HSEsol predicts that MnAgIn2Te4 (space group I-42m) (-3% biaxial strain in the (001) plane) has a total magnetic moment per atom of 0.51 μ_B/atom.
DFT (PBEsol) predicts that C6 Cr1 Si4 Zr1 (space group Pmm2, no. 25) has a total magnetic moment per atom of 0.02 μ_B/atom.
r2SCAN meta-GGA gives Ag1 Co3 Rh1 (space group R3m, no. 160) a total magnetic moment per atom of 1.30 μ_B/atom.
WC gives Co1 Cu2 Ni1 (space group P-6m2, no. 187) a total magnetic moment per atom of 0.41 μ_B/atom.
EV93 gives Y2Mn3FeSi4 (space group P-4m2) (+3% shear strain between [001] and [110]) a total magnetic moment per atom of 0.63 μ_B/atom.
HSE12 predicts that Ag2ReCl6 (space group Fm-3m) has a total magnetic moment per atom of 0.33 μ_B/atom.
mBEEF gives Cu1 F6 Zr1 (space group P-3, no. 147) a total magnetic moment per atom of 0.12 μ_B/atom.
MVS predicts that Cr2 Fe1 (space group Cmcm, no. 63) has a total magnetic moment per atom of 0.77 μ_B/atom.
DFT (PBEsol) predicts that Co1 Y3 Zn2 (space group P4/mmm, no. 123) has a total magnetic moment per atom of 0.06 μ_B/atom.
TASK gives Br2 Cl4 Cs1 Mn1 Rb1 (space group I-4m2, no. 119) (keeping the CsKMnCl<sub>4</sub>Br<sub>2</sub> lattice) a total magnetic moment per atom of 0.33 μ_B/atom.
r2SCAN meta-GGA predicts that Ba2FePbO6 (space group Fm-3m) (at 9 GPa) (remark: not the ground state) has a total magnetic moment per atom of 0.40 μ_B/atom.
r2SCAN-L predicts that SrCoInO6 (space group P-31c) has a total magnetic moment per atom of 0.44 μ_B/atom.